The (11-20) surface of BaGeAs (No. 187) (13.7 Å thick film) was studied in r²SCAN, where its surface formation energy equals 0.16 J/m2.
Within r²SCAN+SOC, the (001) surface of Pt2Cu (No. 62) (8.1 Å thick film) (remark: doubtful: it includes the strain energy of another functional's geometry) is found to have a surface formation energy of 1.83 J/m2.
The (110) surface of MgAgSn (F-43m) (18.2 Å film) was studied in LDA (remark: doubtful: it includes the strain energy of another functional's geometry), where its surface formation energy equals 0.92 J/m2.
Within r²SCAN+SOC, the (11-20) surface of HfZrC (No. 156) (8.2 Å thick film) (remark: doubtful: it includes the strain energy of another functional's geometry) is found to have a surface formation energy of 2.43 J/m2.
The (100) surface of Al4PAs2Sb (No. 121) (8.6 Å thick film) was studied in HSE, where its surface formation energy equals 1.16 J/m2.
Within r²SCAN, the (100) surface of ordered InP0.25As0.75 (No. 31) (10.7 Å thick film) is found to have a surface formation energy of 0.63 J/m2.
The (11-20) surface of Ca2Mg6Y (No. 191) (13.6 Å thick film) was studied in LDA (remark: doubtful: it includes the strain energy of another functional's geometry), where its surface formation energy equals 0.86 J/m2.
Within r²SCAN+SOC, the (0001) surface of Rh2Pt (No. 164) (13.2 Å thick film) is found to have a surface formation energy of 2.45 J/m2.
The (101) surface of Ti4Ru5Ge (No. 123) (6.0 Å thick film) was studied in SevenNet-l3i5 (machine-learned potential), where its surface formation energy equals 2.23 J/m2.
The (11-20) surface of KScO2 (No. 194) (4.8 Å thick film) was studied in GGA-PBEsol, where its surface formation energy equals 1.17 J/m2.
Within SOGGA, the (100) surface of RaZnPF (No. 129) (8.3 Å thick film) (remark: doubtful: it includes the strain energy of another functional's geometry) is found to have a surface formation energy of 0.60 J/m2.
The (11-20) surface of Ir2Rh7 (No. 162) (9.3 Å thick film) was studied in LDA (remark: doubtful: it includes the strain energy of another functional's geometry), where its surface formation energy equals 3.21 J/m2.
The (010) surface of CaNi2P4 (No. 70) (6.9 Å thick film) was studied in HSE (remark: doubtful: it includes the strain energy of another functional's geometry), where its surface formation energy equals 0.97 J/m2.
The (100) surface of Ca2B2SiO7 (No. 113) (3.5 Å thick film) was studied in optB88-vdW (remark: doubtful: it includes the strain energy of another functional's geometry), where its surface formation energy equals 1.17 J/m2.
Within HSE12s, the (010) surface of NbPdSi (Pnma) (9.4 Å film) (remark: doubtful: it includes the strain energy of another functional's geometry) is found to have a surface formation energy of 2.53 J/m2.
The (100) surface of AuSnBi2 (No. 59) (3.9 Å thick film) was studied in GGA-PBEsol, where its surface formation energy equals 0.46 J/m2.
Within GGA-PBEsol, the (101) surface of BaLa2O2 (No. 139) (4.1 Å thick film) is found to have a surface formation energy of 0.54 J/m2.
The (110) surface of RbClF (No. 139) (8.4 Å thick film) was studied in r²SCAN, where its surface formation energy equals 0.14 J/m2.
The (001) surface of Mg2PdAu8 (C2/m) (6.2 Å film) was studied in GGA-PBEsol, where its surface formation energy equals 1.29 J/m2.
Within r²SCAN+SOC, the (110) surface of Hf3TiIn (No. 63) (8.1 Å thick film) (remark: doubtful: it includes the strain energy of another functional's geometry) is found to have a surface formation energy of 1.87 J/m2.
Within MS-PBEl, the (10-10) surface of SrAu2Ga (No. 194) (11.7 Å thick film) (remark: doubtful: it includes the strain energy of another functional's geometry) is found to have a surface formation energy of 1.01 J/m2.
Within SG4, the (10-10) surface of Mo2CoNi2Si4 (No. 164) (9.8 Å thick film) (remark: doubtful: it includes the strain energy of another functional's geometry) is found to have a surface formation energy of 1.75 J/m2.
Within SevenNet-0 (machine-learned potential), the (100) surface of In3PAs2 (No. 44) (8.5 Å thick film) is found to have a surface formation energy of 0.43 J/m2.
Within GGA-PBEsol, the (11-20) surface of La4N2O (No. 166) (9.1 Å thick film) is found to have a surface formation energy of 1.02 J/m2.
Within PET-OMAD-S (machine-learned potential), the (100) surface of Au2Ag3 (No. 43) (9.7 Å thick film) (remark: doubtful: the cells may differ in a second way, such as a distortion that only some of them made, so their differences needn't come from the stated change) is found to have a surface formation energy of 0.85 J/m2.
The (110) surface of Hf2CrIn (No. 123) (9.2 Å thick film) was studied in GGA-PBEsol, where its surface formation energy equals 1.96 J/m2.
Within GGA-PBEsol, the (100) surface of TiAl3N4 (I4/mmm) (4.1 Å film) is found to have a surface formation energy of 1.55 J/m2.
Within EAM (force field), the (001) surface of Ag6Al (C2/m) (12.6 Å film) is found to have a surface formation energy of 1.11 J/m2.
The (010) surface of Hf3TaNb2C6 (No. 12) (9.6 Å thick film) was studied in rev-vdW-DF2 (remark: doubtful: it includes the strain energy of another functional's geometry), where its surface formation energy equals 3.72 J/m2.
Within r²SCAN, the (10-10) surface of Pb2SnS2Se (No. 164) (10.9 Å thick film) is found to have a surface formation energy of 0.30 J/m2.
The (100) surface of MnNi2Zn (I4/mmm) (3.7 Å film) was studied in r²SCAN (remark: doubtful: it includes the strain energy of another functional's geometry), where its surface formation energy equals 1.91 J/m2.
The (001) surface of TiPt (No. 62) (5.4 Å thick film) was studied in TM (remark: doubtful: it includes the strain energy of another functional's geometry), where its surface formation energy equals 2.38 J/m2.